Simulation summary

[MACE-MPA-0 (machine-learned potential)] intermetallic RuCu4Al10 (R-3m, rhombohedral), ε_biax = +2.4% in the (0001) plane: E_strain = 10.28 meV per atom, average in-plane stress (σxx + σyy)/2 (tensile > 0) = 4.060 GPa
[PBEsol+SOC] MoSe2 (molybdenum diselenide), 2D sheet: calculated smallest direct gap = 1.485 eV
[GGA-PBEsol] InGaCuO4 (indium gallium copper oxide) (R3m, rhombohedral): largest single-site spin moment (m_max) = 0.627 μB, density of states at the Fermi level = 0.422 states/eV per atom, spin polarisation of the electronic states near the Fermi level = -96.37 %
[r²SCAN] alpha-gallia, ε_biax = +1.2% in the (0001) plane: calculated Eg = 3.33 eV [expt.: unstrained Ga2O3 (α, corundum, R-3c): band gap 5.1 eV]